Relaxed structures from a DFT study of B on C's site at the Si core of the Lomer edge dislocation in SiC (F-43m)

They can include metastable forms and reference structures, such as a clean host or a free molecule. Learned potentials proposed many of the starting structures, and made any amorphous part.

The defect in the dipole's cell (BC279Si280, charge +1), relaxed in r2SCAN:
560
Lattice="15.3561 -15.482 -1.5404 15.3562 15.482 1.5401 0 0 12.3218" pbc="T T T"
Si 15.301 -13.822 0.002
C 13.91 -12.651 0
C 16.959 -12.725 0
Si 15.742 -9.392 0.002
Si 18.821 -9.434 0.005
Si 12.735 -9.316 0.001
Si 9.729 -9.205 0
C 14.274 -8.261 0
C 17.31 -8.302 0.001
C 20.427 -8.348 0.003
C 8.188 -8.191 0
C 11.269 -8.203 0
Si 6.651 -5.161 0.001
Si 9.727 -5.157 0
Si 12.737 -5.069 0
Si 15.736 -4.989 0.001
Si 18.823 -4.948 0
Si 21.967 -4.88 0
Si 25.118 -4.881 0.001
C 8.187 -4.17 0
C 5.176 -4.057 0.001
C 11.197 -4.054 0
C 14.17 -3.909 0.001
C 17.22 -3.862 0
C 20.343 -3.792 0
C 26.744 -3.794 0
C 23.543 -3.695 0
Si 7.038 -1.042 -0.004
Si 9.358 -1.026 -0.003
Si 4.103 -0.735 0.019
Si 12.235 -0.694 0.008
Si 1.086 -0.603 0.005
Si 15.272 -0.589 0.001
Si 18.367 -0.518 0
Si 28.714 -0.522 0.001
Si 21.555 -0.365 0
Si 25.53 -0.367 0
C 15.061 -14.908 1.54
Si 14.068 -11.562 1.541
Si 17.116 -11.629 1.542
C 18.754 -10.558 1.541
C 15.66 -10.488 1.54
C 12.675 -10.372 1.54
Si 8.189 -7.181 1.541
Si 11.272 -7.183 1.541
Si 14.286 -7.193 1.541
Si 17.324 -7.189 1.541
Si 20.432 -7.198 1.542
Si 23.543 -7.205 1.542
C 6.642 -6.172 1.541
C 9.734 -6.171 1.54
C 12.777 -6.115 1.54
C 15.788 -6.082 1.541
C 18.867 -6.073 1.541
C 21.988 -6.036 1.541
Si 8.189 -3.169 1.54
Si 5.252 -3.021 1.543
Si 11.129 -3.013 1.54
Si 14.053 -2.828 1.543
Si 17.104 -2.761 1.541
Si 20.261 -2.667 1.54
Si 26.823 -2.67 1.541
Si 23.542 -2.538 1.54
C 6.769 -2.04 1.537
C 9.604 -2.041 1.537
C 12.461 -1.768 1.546
C 15.476 -1.675 1.541
C 18.567 -1.614 1.541
C 28.52 -1.616 1.541
C 21.776 -1.481 1.54
C 25.312 -1.482 1.54
Si 10.18 1.42 1.536
Si 3.029 1.596 1.547
Si 13.35 1.59 1.539
Si 16.431 1.659 1.54
Si 19.446 1.757 1.54
Si 27.642 1.757 1.541
Si 22.257 2.086 1.54
Si 24.832 2.086 1.54
C 4.764 2.656 1.542
C 11.611 2.655 1.539
C 14.776 2.757 1.54
C 17.824 2.83 1.54
C 20.705 3.049 1.54
C 26.385 3.05 1.54
C 23.545 3.323 1.54
Si 12.913 6.042 1.544
Si 15.991 6.086 1.541
Si 18.998 6.164 1.541
Si 22.005 6.276 1.541
C 8.188 7.11 1.542
C 11.308 7.135 1.546
C 14.423 7.179 1.542
C 17.459 7.22 1.541
C 20.464 7.278 1.541
Si 18.995 10.407 1.542
Si 12.905 10.53 1.542
Si 15.992 10.485 1.542
C 14.509 11.616 1.542
C 17.559 11.567 1.543
C 3.912 -1.778 1.555
Si 6.222 1.454 1.557
C 8.146 2.404 1.571
Si 6.613 5.959 1.55
Si 9.766 5.961 1.556
Si 15.307 -13.821 3.081
C 13.913 -12.652 3.081
C 16.964 -12.726 3.081
Si 15.744 -9.394 3.081
Si 18.823 -9.437 3.081
Si 12.735 -9.316 3.081
Si 9.729 -9.205 3.081
C 14.274 -8.262 3.081
C 17.311 -8.303 3.081
C 20.428 -8.35 3.081
C 8.188 -8.192 3.081
C 11.269 -8.204 3.081
Si 6.652 -5.16 3.081
Si 9.726 -5.157 3.08
Si 12.736 -5.069 3.081
Si 15.735 -4.989 3.081
Si 18.822 -4.946 3.081
Si 21.966 -4.878 3.081
Si 25.119 -4.88 3.081
C 8.187 -4.169 3.08
C 5.179 -4.056 3.082
C 11.197 -4.054 3.08
C 14.17 -3.909 3.082
C 17.219 -3.861 3.081
C 20.342 -3.792 3.081
C 26.745 -3.793 3.081
C 23.543 -3.694 3.081
Si 7.041 -1.033 3.081
Si 9.343 -1.036 3.08
Si 4.17 -0.679 3.086
Si 12.213 -0.683 3.082
Si 1.114 -0.588 3.082
Si 15.262 -0.587 3.081
Si 18.363 -0.517 3.081
Si 28.724 -0.519 3.081
Si 21.554 -0.365 3.081
Si 25.533 -0.366 3.081
C 5.891 0.378 3.079
C 10.49 0.374 3.083
C 2.792 0.511 3.081
C 13.587 0.512 3.081
C 16.673 0.574 3.081
C 19.767 0.672 3.081
C 27.323 0.672 3.081
C 22.727 1.069 3.08
C 24.362 1.068 3.081
Si 8.175 3.576 3.096
Si 4.899 3.769 3.087
Si 11.474 3.76 3.081
Si 14.615 3.849 3.081
Si 17.663 3.917 3.081
Si 20.612 4.101 3.081
Si 26.476 4.101 3.081
Si 23.544 4.288 3.081
C 6.588 4.787 3.084
C 9.776 4.778 3.08
C 12.975 4.92 3.081
C 16.072 4.993 3.081
C 19.057 5.109 3.081
C 22.015 5.271 3.081
C 25.074 5.272 3.081
Si 11.298 8.281 3.085
Si 14.407 8.287 3.083
Si 17.445 8.285 3.082
Si 20.461 8.296 3.081
C 9.742 9.445 3.082
C 12.864 9.406 3.083
C 15.942 9.397 3.083
C 18.955 9.365 3.082
Si 17.672 12.643 3.087
Si 14.622 12.715 3.083
C 16.254 13.802 3.085
C 15.061 -14.908 4.621
Si 14.068 -11.562 4.62
Si 17.116 -11.629 4.619
C 18.754 -10.558 4.62
C 15.66 -10.488 4.621
C 12.675 -10.372 4.621
Si 8.189 -7.181 4.621
Si 11.271 -7.183 4.621
Si 14.286 -7.193 4.62
Si 17.324 -7.19 4.62
Si 20.432 -7.198 4.619
Si 23.543 -7.205 4.619
C 6.642 -6.172 4.621
C 9.733 -6.17 4.621
C 12.777 -6.115 4.621
C 15.789 -6.083 4.621
C 18.867 -6.073 4.62
C 21.988 -6.036 4.62
Si 8.189 -3.169 4.621
Si 5.252 -3.015 4.621
Si 11.128 -3.014 4.621
Si 14.049 -2.825 4.621
Si 17.102 -2.76 4.621
Si 20.26 -2.667 4.621
Si 26.826 -2.669 4.621
Si 23.542 -2.538 4.621
C 6.771 -2.042 4.621
C 9.606 -2.044 4.621
C 3.926 -1.76 4.621
C 12.453 -1.761 4.621
C 15.471 -1.673 4.621
C 18.565 -1.613 4.621
C 28.524 -1.614 4.621
C 21.775 -1.481 4.621
C 25.314 -1.482 4.621
Si 6.233 1.439 4.621
Si 10.153 1.433 4.621
Si 3.041 1.598 4.621
Si 13.338 1.595 4.621
Si 16.426 1.66 4.621
Si 19.444 1.757 4.621
Si 27.645 1.758 4.621
Si 22.256 2.086 4.621
Si 24.832 2.086 4.621
C 8.182 2.406 4.621
C 4.774 2.655 4.621
C 11.601 2.655 4.621
C 14.769 2.756 4.621
C 17.82 2.83 4.621
C 20.703 3.049 4.621
C 26.386 3.049 4.621
C 23.545 3.323 4.621
Si 9.752 5.943 4.621
Si 6.616 5.953 4.621
Si 12.906 6.038 4.621
Si 15.987 6.084 4.621
Si 18.997 6.163 4.621
Si 22.004 6.276 4.621
C 8.186 7.109 4.621
C 11.299 7.126 4.621
C 14.418 7.176 4.621
C 17.457 7.218 4.621
C 20.463 7.277 4.621
Si 18.997 10.409 4.622
Si 12.907 10.532 4.621
Si 15.994 10.488 4.623
C 14.512 11.618 4.622
C 17.562 11.569 4.625
Si 8.176 3.576 6.146
Si 15.301 -13.822 6.159
C 13.91 -12.651 6.161
C 16.959 -12.725 6.161
Si 15.742 -9.392 6.159
Si 18.821 -9.434 6.157
Si 12.734 -9.316 6.16
Si 9.729 -9.205 6.161
C 14.274 -8.261 6.161
C 17.31 -8.302 6.16
C 20.427 -8.348 6.158
C 8.188 -8.191 6.161
C 11.269 -8.203 6.161
Si 6.652 -5.16 6.16
Si 9.726 -5.157 6.161
Si 12.736 -5.069 6.161
Si 15.736 -4.99 6.16
Si 18.823 -4.948 6.161
Si 21.967 -4.879 6.161
Si 25.119 -4.881 6.16
C 8.187 -4.169 6.162
C 5.179 -4.057 6.16
C 11.197 -4.054 6.162
C 14.17 -3.909 6.159
C 17.219 -3.862 6.161
C 20.342 -3.792 6.161
C 26.745 -3.794 6.16
C 23.544 -3.695 6.161
Si 7.041 -1.033 6.161
Si 9.343 -1.036 6.161
Si 4.17 -0.679 6.156
Si 12.213 -0.683 6.16
Si 1.114 -0.588 6.16
Si 15.262 -0.587 6.161
Si 18.363 -0.517 6.161
Si 28.724 -0.519 6.161
Si 21.554 -0.365 6.161
Si 25.533 -0.366 6.161
C 5.891 0.378 6.163
C 10.49 0.374 6.159
C 2.792 0.511 6.161
C 13.587 0.512 6.16
C 16.673 0.574 6.161
C 19.767 0.672 6.161
C 27.323 0.672 6.161
C 22.727 1.069 6.161
C 24.362 1.068 6.161
Si 4.899 3.769 6.155
Si 11.474 3.76 6.16
Si 14.615 3.849 6.161
Si 17.663 3.917 6.161
Si 20.612 4.101 6.161
Si 26.476 4.101 6.161
Si 23.544 4.288 6.161
C 6.588 4.787 6.157
C 9.777 4.778 6.161
C 12.975 4.92 6.161
C 16.072 4.993 6.161
C 19.057 5.109 6.161
C 22.015 5.271 6.161
C 25.074 5.272 6.161
Si 11.298 8.281 6.157
Si 14.407 8.287 6.16
Si 17.446 8.285 6.16
Si 20.462 8.296 6.161
C 9.742 9.445 6.16
C 12.864 9.406 6.159
C 15.943 9.396 6.16
C 18.955 9.365 6.161
Si 14.628 12.719 6.161
Si 17.685 12.656 6.161
C 16.262 13.808 6.161
C 15.047 -14.911 7.7
Si 14.065 -11.562 7.7
Si 17.11 -11.625 7.694
C 18.751 -10.555 7.699
C 15.658 -10.486 7.701
C 12.674 -10.371 7.701
Si 8.189 -7.181 7.701
Si 11.272 -7.183 7.701
Si 14.286 -7.193 7.701
Si 17.324 -7.19 7.701
Si 20.434 -7.2 7.7
Si 23.544 -7.207 7.7
C 6.642 -6.172 7.701
C 9.734 -6.171 7.701
C 12.777 -6.115 7.701
C 15.789 -6.082 7.701
C 18.868 -6.075 7.701
C 21.989 -6.038 7.701
Si 8.189 -3.169 7.702
Si 5.251 -3.021 7.699
Si 11.129 -3.013 7.702
Si 14.053 -2.828 7.698
Si 17.105 -2.761 7.701
Si 20.261 -2.667 7.701
Si 26.823 -2.67 7.7
Si 23.542 -2.539 7.701
C 6.769 -2.04 7.705
C 9.604 -2.041 7.705
C 3.912 -1.778 7.687
C 12.461 -1.768 7.696
C 15.476 -1.675 7.7
C 18.567 -1.614 7.701
C 28.52 -1.616 7.7
C 21.776 -1.482 7.701
C 25.312 -1.483 7.701
Si 10.18 1.42 7.706
Si 6.222 1.454 7.685
Si 3.029 1.596 7.694
Si 13.35 1.59 7.703
Si 16.431 1.658 7.702
Si 19.446 1.757 7.701
Si 27.642 1.757 7.701
Si 22.257 2.086 7.701
Si 24.832 2.086 7.701
C 8.146 2.404 7.671
C 4.764 2.656 7.7
C 11.611 2.655 7.702
C 14.776 2.757 7.701
C 17.824 2.83 7.701
C 20.705 3.049 7.701
C 26.385 3.05 7.701
C 23.545 3.323 7.701
Si 6.613 5.959 7.692
Si 9.767 5.962 7.685
Si 12.913 6.042 7.698
Si 15.991 6.085 7.7
Si 18.998 6.163 7.701
Si 22.005 6.276 7.701
C 8.188 7.11 7.699
C 11.308 7.135 7.696
C 14.423 7.178 7.699
C 17.459 7.219 7.7
C 20.464 7.277 7.701
Si 18.997 10.408 7.7
Si 12.907 10.531 7.7
Si 15.994 10.487 7.699
C 14.512 11.617 7.699
C 17.562 11.569 7.697
Si 15.276 -13.829 9.241
C 16.928 -12.716 9.241
C 13.9 -12.649 9.241
Si 15.743 -9.392 9.241
Si 18.824 -9.435 9.241
Si 12.735 -9.316 9.241
Si 9.729 -9.205 9.242
C 20.431 -8.353 9.241
C 14.274 -8.261 9.241
C 17.312 -8.303 9.241
C 8.189 -8.191 9.242
C 11.269 -8.203 9.242
Si 6.651 -5.161 9.241
Si 9.727 -5.158 9.242
Si 12.737 -5.069 9.242
Si 15.736 -4.989 9.241
Si 18.824 -4.948 9.241
Si 21.967 -4.88 9.241
Si 25.118 -4.882 9.241
C 8.187 -4.17 9.242
C 5.176 -4.057 9.241
C 11.197 -4.054 9.242
C 14.171 -3.909 9.241
C 17.221 -3.862 9.241
C 20.343 -3.793 9.241
C 26.744 -3.795 9.241
C 23.543 -3.696 9.241
Si 7.038 -1.042 9.246
Si 9.358 -1.026 9.245
Si 4.103 -0.735 9.223
Si 12.235 -0.694 9.233
Si 1.086 -0.603 9.237
Si 15.272 -0.589 9.241
Si 18.367 -0.518 9.241
Si 28.714 -0.522 9.24
Si 21.555 -0.365 9.241
Si 25.53 -0.367 9.241
C 5.834 0.344 9.214
C 10.55 0.348 9.232
C 2.763 0.497 9.234
C 13.609 0.506 9.241
C 16.683 0.572 9.241
C 19.772 0.671 9.241
C 27.317 0.671 9.241
C 22.727 1.069 9.241
C 24.361 1.069 9.241
Si 8.197 3.633 9.153
Si 4.893 3.781 9.215
Si 11.51 3.76 9.24
Si 14.631 3.849 9.242
Si 17.67 3.918 9.242
Si 20.615 4.101 9.241
Si 26.475 4.102 9.241
Si 23.545 4.288 9.241
C 6.584 4.796 9.231
C 9.824 4.812 9.229
C 12.994 4.928 9.239
C 16.081 4.996 9.241
C 19.061 5.111 9.241
C 22.017 5.272 9.241
C 25.074 5.272 9.241
Si 11.299 8.28 9.239
Si 14.408 8.287 9.24
Si 17.446 8.285 9.24
Si 20.462 8.296 9.241
C 9.743 9.444 9.241
C 12.865 9.405 9.24
C 15.943 9.397 9.24
C 18.955 9.365 9.24
Si 17.672 12.643 9.235
Si 14.621 12.715 9.239
C 16.253 13.801 9.237
C 15.047 -14.911 10.783
Si 14.065 -11.562 10.783
Si 17.11 -11.625 10.788
C 18.751 -10.555 10.784
C 15.658 -10.486 10.782
C 12.674 -10.371 10.782
Si 8.189 -7.181 10.782
Si 11.272 -7.183 10.782
Si 14.286 -7.193 10.782
Si 17.324 -7.19 10.782
Si 20.434 -7.2 10.782
Si 23.544 -7.207 10.783
C 6.641 -6.172 10.782
C 9.734 -6.171 10.782
C 12.778 -6.115 10.782
C 15.789 -6.082 10.782
C 18.868 -6.075 10.782
C 21.989 -6.038 10.782
Si 8.19 -3.172 10.782
Si 5.247 -3.025 10.782
Si 11.13 -3.012 10.782
Si 14.054 -2.827 10.782
Si 17.106 -2.761 10.782
Si 20.262 -2.668 10.782
Si 26.822 -2.671 10.782
Si 23.541 -2.539 10.781
C 6.766 -2.044 10.782
C 9.603 -2.041 10.782
C 3.906 -1.779 10.782
C 12.462 -1.766 10.782
C 15.478 -1.676 10.782
C 18.569 -1.615 10.782
C 28.517 -1.617 10.782
C 21.776 -1.482 10.782
C 25.311 -1.483 10.782
Si 5.722 1.233 10.782
Si 10.327 1.408 10.782
Si 2.923 1.553 10.782
Si 13.394 1.593 10.782
Si 16.446 1.659 10.782
Si 19.452 1.757 10.782
Si 27.635 1.756 10.782
Si 22.258 2.086 10.782
Si 24.831 2.086 10.782
B 8.691 2.631 10.782
C 4.707 2.696 10.782
C 11.722 2.661 10.782
C 14.81 2.757 10.782
C 17.835 2.83 10.782
C 20.708 3.05 10.782
C 26.382 3.051 10.782
C 23.545 3.324 10.782
Si 6.622 5.952 10.782
Si 9.766 5.958 10.781
Si 12.916 6.041 10.782
Si 15.993 6.086 10.782
Si 18.999 6.164 10.782
Si 22.005 6.276 10.782
C 8.191 7.108 10.782
C 11.309 7.132 10.782
C 14.425 7.179 10.782
C 17.46 7.22 10.782
C 20.464 7.278 10.782
Si 18.995 10.406 10.781
Si 12.905 10.529 10.781
Si 15.992 10.485 10.78
C 14.509 11.616 10.781
C 17.559 11.567 10.779
C 10.55 0.348 12.332
C 2.763 0.497 12.329
C 13.609 0.506 12.322
C 16.683 0.572 12.322
C 19.772 0.671 12.322
C 27.317 0.671 12.322
C 22.727 1.069 12.322
C 24.361 1.069 12.322
Si 4.893 3.781 12.348
Si 11.51 3.76 12.323
Si 14.631 3.849 12.322
Si 17.67 3.918 12.322
Si 20.615 4.101 12.322
Si 26.475 4.102 12.322
Si 23.545 4.288 12.322
C 6.584 4.796 12.333
C 9.823 4.812 12.334
C 12.994 4.928 12.325
C 16.081 4.996 12.323
C 19.061 5.111 12.322
C 22.017 5.272 12.322
C 25.074 5.272 12.322
Si 11.299 8.28 12.324
Si 14.407 8.287 12.323
Si 17.446 8.285 12.322
Si 20.461 8.296 12.322
C 9.743 9.444 12.322
C 12.864 9.405 12.323
C 15.943 9.397 12.322
C 18.955 9.365 12.322
Si 17.665 12.638 12.322
Si 14.617 12.712 12.322
C 16.25 13.8 12.322
C 5.834 0.344 12.35
Si 8.195 3.632 12.411
